Calculated properties

The (110) surface plane of tetragonal Al$_4$Co$_5$W (P4/mmm) (7.8 Å film) was studied in r²SCAN, where its average distance from each atom to its closest neighbor equals 2.421 Å, its vertical distance between the film's topmost and bottommost nuclei equals 6.202 Å and its shortest interatomic distance equals 2.372 Å.